First-principles data

Calculations on the reaction Ru(dmbd)(CO)3 → Ru(dmbd)(CO)2* + CO* (Ru(dmbd)(CO)3 = tricarbonyl(2,3-dimethylbutadiene)ruthenium) at a full inhibitor layer of 3-hexyne (bound by hexyne → C6H9* + ½ H2; 2.8 per nm²) on clean TiN (100) facet (supercell area of 1.78 nm²) with optB88-vdW//r2SCAN+rVV10 (remark: not checked against measurements; its electronic state is in doubt) yield an energy of the adsorbed products relative to the separated reactants of 0.51 eV. Calculations on GaN (space group P63mc) doped with 1.2×10²¹ cm⁻³ Si (2.78% of the N sublattice) (neutral dopants arranged periodically, fixed undoped r2SCAN cell, without spin-orbit interaction) with LAK on r2SCAN geometries (remark: not checked against measurements; the valence band edge is ill-defined) yield a calculated mean energy of the lowest minority-spin impurity band in the gap (above the valence band edge) of 0.80 eV, a calculated bottom of the lowest minority-spin impurity band in the gap (above the valence band edge) of 0.60 eV, a calculated top of the lowest minority-spin impurity band in the gap (above the valence band edge) of 1.42 eV, a filling fraction of the lowest-lying minority-spin impurity band within the gap of 94 %, a share on Si of the lowest minority-spin impurity band in the gap of 23 % and a site-projected weight on the neighbors of Si (lowest in-gap impurity band, minority spin) of 29 %. With r²SCAN, we obtain for 3.0×10²¹ cm⁻³ Al-doped SiC (polytype 4H, P63mc, C-site dopant fraction 6.25%) (periodically repeated neutral dopants, h site coordinated by 4 Si, r2SCAN lattice constants of the pristine host, site symmetry 3m, no SOC) (remark: not checked against measurements; another form is close in energy, and other methods may prefer it) a calculated mean energy of the lowest majority-spin impurity band in the gap (above the valence band edge) of 0.45 eV, a calculated bottom of the lowest majority-spin impurity band in the gap (above the valence band edge) of -0.24 eV, a calculated top of the lowest majority-spin impurity band in the gap (above the valence band edge) of 1.06 eV, an occupation of the lowest in-gap majority-spin impurity band of 100 %, a share on Al of the lowest majority-spin impurity band in the gap of 20 % and a share on Al's neighbors of the lowest majority-spin impurity band in the gap of 35 %. With GGA-PBEsol, we obtain for polar orthorhombic (Pca21) Hf0.5Zr0.5O2 with La on 6.25% of the cation sites and compensating vacancies on 1.56% of the O sites ((001) film at +2% biaxial strain, one quasi-random Hf15Zr15La2O63 cell, single domain, axis 1 the long one and 3 along the polarization as counted from fluorite) (remark: not checked against measurements) a piezoelectric modulus d33,f of a laterally clamped film along the surface normal of -6.55 pm/V. With HSE06 on r2SCAN geometries, we obtain for an O atom (bonded to 3 In; 2.70 Å from the defect) at interstitial H (charge +1; as a hydroxyl; nearest metals Zn at 2.4 Å, In at 2.8 Å, Zn at 2.8 Å, Zn at 2.8 Å and In at 2.9 Å) in amorphous In-Zn-O with In:Zn = 1:5 (remark: such values missed their lab check; a learned potential made the glass; includes a lasting rearrangement of the glass; the sign means little, as η is near 1) an oxygen-17 quadrupolar coupling C_Q of 4.13 MHz. Calculations on an O atom (bonded to 2 In, 1 Ga and 1 Zn; 2.70 Å from the defect) at interstitial H (charge -1; as H on metal; nearest metals Zn at 1.7 Å, In at 2.0 Å, Ga at 2.5 Å, Zn at 3.0 Å and In at 3.1 Å) in amorphous In-Ga-Zn oxide (In:Ga:Zn = 4:2:3) with r²SCAN (remark: such values missed their lab check; a learned potential made the glass; usually not the lowest form at this charge; includes a lasting rearrangement of the glass) yield an oxygen-17 quadrupolar coupling C_Q of -2.72 MHz and an electric field gradient asymmetry parameter of 0.68. With transition-state theory on r2SCAN+rVV10, we obtain for MoCl5 adsorbed on a full inhibitor layer of butanethiol (bound by BuSH → C4H9S* + ½ H2; 5.9 per nm²) on bare Mo(110) (1.54 nm² cell) (remark: not checked against measurements; each molecule is taken to wait as the bound ion; it binds more strongly between the inhibitors; the adsorbed precursor is ionized, so this holds only at about one per cell; with estimated vibrations) an Arrhenius E_des for intact molecular desorption at 400 °C of 1.60 eV, a log₁₀ of the Arrhenius prefactor for desorption of the intact molecule, in s⁻¹, at 400 °C of 16.8, a log10 of the molecular desorption rate constant in s⁻¹ at 250 °C of 1.4, a log10 of the molecular desorption rate constant in s⁻¹ at 400 °C of 4.8 and a log10 of the molecular desorption rate constant in s⁻¹ at 550 °C of 7.0. Calculations on atomic O adsorbed on bare α-Al2O3(0001) (coverage 0.73 per nm²) with r2SCAN+rVV10 yield a closest bonding distance of adsorbate O to surface Al of 1.77 Å and a minimum O–O bond length, adsorbate to surface of 1.53 Å. Calculations on RuH2(PF3)* dissociation to RuH2* + PF3* over the Ru/Si-terminated CsCl-type RuSi(110) slab with optB88-vdW//rev-vdW-DF2 (remark: the same calculation in rev-vdW-DF2 missed its lab check; no saddle was found on the path) yield an Ea along the proposed path (from the adsorbed reactant) of 0.60 eV. Calculations on interstitial carbon (C(i)) in Ni2Si (#62) (p(CH4) = p(H2) = 1 bar, assuming no compound formation) with PBEsol on rescaled r2SCAN geometries (remark: not checked against measurements) yield a log10 of the equilibrium concentration of dissolved C in atoms per host atom at 100 °C of -45.6, a log10 of the equilibrium concentration of dissolved C in atoms per host atom at 400 °C of -23.2 and a log10 of the equilibrium concentration of dissolved C in atoms per host atom at 800 °C of -12.6. With r2SCAN-D4/SMD//B3LYP-D4, we obtain for the aqueous cleavage of the Si-N bond of Si(NHSiH3)F2-NHSiH3 (a cluster model of silicon nitride) by HF (3 further explicit waters, etchant at 1 mol/L, associative path) (remark: this method missed its lab check; the change with temperature is unreliable; ωB97M-V's Si-N barriers are far below those from measured etch rates) a log10 of the pseudo-first-order Eyring rate constant per bond in s⁻¹ at 80 °C and 1 mol/L etchant of 6.4. With ωB97M-V//r2SCAN+rVV10, we obtain for the reaction FC6H4NH2 → C6H5FN* + H* (by N-H scission, opening one of the surface's Si-O bonds) on methylated amorphous SiO2 as a model for SiOCH, with 2.8 Si–CH3 nm⁻² and 1.4 OH nm⁻² (supercell area of 1.45 nm²) (remark: not checked against measurements; one patch of a glass that a learned potential made; the slab may have a lower form) an energy of the adsorbed products relative to the separated reactants of -0.62 eV. With r2SCAN ΔSCF on r2SCAN+rVV10 geometries, we obtain for an F atom (in C4F5; bonded to C; one of 5 alike) of reacted hexafluorobutadiene (split into C4F5 (on Co and Si) and F (on Si)) on (111)-oriented CoSi2 with a bare surface ending in the atomic planes Si, Co, Si (θ = 0.91 nm⁻²) (remark: not checked against measurements; other products may be lower) a F 1s CLS w.r.t. C-bound F in C4F6(g) (heavy-neighbour distance 1.31 Å, adsorbate-free surface WF added) of -4.19 eV, an initial-state part of the F 1s shift (relative to F bonded to C in gaseous C4F6, 1.31 Å from its heavy neighbour, after adding the adsorbate-free surface's work function) of -1.53 eV and a final-state (screening) part of the F 1s shift (relative to F bonded to C in gaseous C4F6, 1.31 Å from its heavy neighbour, after adding the adsorbate-free surface's work function) of -2.66 eV. Calculations on an inhibitor layer of ethanethiol (bound by EtSH + NH2* → C2H5S* + NH3) on NH2/NH-terminated amorphous Si3N4 (4.3 NH2/nm², 4.3 NH/nm²) (supercell area of 1.16 nm²) with r2SCAN+rVV10 (remark: this method missed its lab check on layers' densities and losses; one patch of a glass that a learned potential made; the slab has a lower form; this layer may not form) yield an incremental reaction energy per molecule from 0 to 0.9 molecules per nm² of -0.31 eV, an incremental reaction energy per molecule from 0.9 to 1.7 molecules per nm² of -0.19 eV, an incremental reaction energy per molecule from 1.7 to 2.6 molecules per nm² of -0.16 eV, an incremental reaction energy per molecule from 2.6 to 3.4 molecules per nm² of -0.08 eV and an incremental reaction energy per molecule from 3.4 to 4.3 molecules per nm² of 0.55 eV. With r²SCAN, we obtain for a Ga atom (bonded to 5 O; 3.94 Å from the defect) at interstitial H (charge +1; as a hydroxyl; nearest metals Zn at 2.3 Å, Zn at 2.4 Å, Zn at 2.5 Å, In at 2.5 Å and In at 2.7 Å) in amorphous InGaZnO4 (remark: such values missed their lab check; a learned potential made the glass) a C_Q(⁷¹Ga) of -18.0 MHz and an electric field gradient asymmetry parameter of 0.64. Calculations on cyclo[C(CC)CCC(CH)CHCH]_ad + O_ad → cyclo[C(C)CCC(CC)CHCH]_ad + OH_ad on the (10-15) surface of Ru with RPBE//rev-vdW-DF2 (remark: not checked against measurements) yield a reaction energy relative to isolated adsorbed species, without coadsorbate interactions of 0.53 eV. With r2SCAN+rVV10, we obtain for the reaction Si-F + HCl → Si-Cl + HF of one molecule with one Si-F bond in amorphous Si36F8O68 representing fluorosilicate glass (SiOF) with 7 at.% F (scissile bond 1.58 Å, one site picked for a low-lying TS, Si reaction center bound to F (1.58 Å), O (1.60 Å), O (1.61 Å) and O (1.61 Å), departing F bound to 1 Si) (remark: barely checked against measurements; the glass is a bond-switching model; probably about 0.2 eV too low, to judge by coupled cluster on molecules) a relative TS energy ΔETS (w.r.t. the gas-phase reactant and guest-free glass) of 1.38 eV and a barrier height from the molecule's lowest-energy configuration adjacent to the bond of 1.65 eV. Calculations on Ta-doped ZnO (P63mc, 2.08% of Zn sites substituted, 8.8×10²⁰ cm⁻³) (non-SOC calculation, ordered array of charge-neutral dopants, undoped r2SCAN cell parameters, dopant point group 3m) with TASK on r2SCAN geometries (remark: the same calculation in HSE06 missed its lab check) yield a band-filling shift of the absorption edge for as many electrons in the rigid bands of the dopant-free host of 1.097 eV, a Drude effective mass of the dopant-free host with as many conduction electrons, modelled with rigid bands of 0.432 m_e and a bare plasma energy for the same number of electrons in the rigid bands of the undoped host of 1.68 eV. With HSE, we obtain for Li on Si's site in diamond cubic Si (Fd-3m) an emission FWHM at 300 K for hole capture in charge state -1 of 0.22 eV. With HSE, we obtain for free-standing 2H-MoTe2 monolayer with Pt at the Mo site (remark: such sites, shapes and spins missed their lab check) a shortest Pt–Te interatomic distance at charge +2 of 2.66 Å, a q_Bader(Pt), charge state +2 of -0.63 e, a shortest Pt–Te interatomic distance at charge +1 of 2.64 Å, a q_Bader(Pt), charge state +1 of -0.62 e, a shortest Pt–Te interatomic distance at charge 0 of 2.64 Å and a q_Bader(Pt), charge state 0 of -0.61 e. With TASK on r2SCAN+rVV10 geometries, we obtain for the short-circuited CoSi2/o-Hf0.5Zr0.5O2/CoSi2 heterostructure (polar Pca2_1 phase, Si-terminated electrodes, all layers (001)-oriented) (8 cation planes thick, ordered alloy, fluorite-type CoSi2 strained to fit the film, abrupt single-domain model, polarization counted from cubic fluorite, with 1 O removed for each outermost cation at its top interface) (remark: not checked against measurements; the electrode is strained by up to 5.1%; such voltages were far off in lab checks, mostly with the wrong sign) a top-minus-bottom electron barrier asymmetry at D = 0, expressed as a voltage of -0.69 V. Calculations on CH2OH(ads) → CH2(ads) + OH(ads) on IrSi(011) with Si termination, axes b < a < c with rev-vdW-DF2 yield a transition-state C–O bond length for the bond being broken of 1.88 Å, a TS imaginary mode frequency with a frozen slab (absolute value) of 269 cm-1, a q_ads(TS), net Bader charge of -0.53 e and a ZPE correction to the forward barrier of -0.06 eV. Calculations on a selenium-for-oxygen substitution (SeO) in monoclinic HfO2 (#14) (at the O site with 3 Hf neighbors (average distance 2.08 Å), spin moment 1 μB in the +1 charge state and 0 μB in the 0 charge state) with HISS (remark: it has rearranged away from the named sites; one charge is never the lowest (negative U); the host also self-traps holes; such values missed their lab check) yield an emission FWHM at 0 K for hole capture in charge state 0 of 0.47 eV. With r2SCAN+rVV10, we obtain for a bilayer of MoSSe (Se-Mo-S from the bottom) on MoSe2 in AbA AbA stacking (stacking listed bottom to top, anions in uppercase, layers strained to a common in-plane lattice constant) (remark: not checked against measurements) an energy relative to AbA BcB stacking of 67.50 meV per unit cell, an interlayer distance between facing atomic planes of 3.874 Å and an electrostatic potential step Δφ across the slab (vacuum above minus below) of -724.8 mV.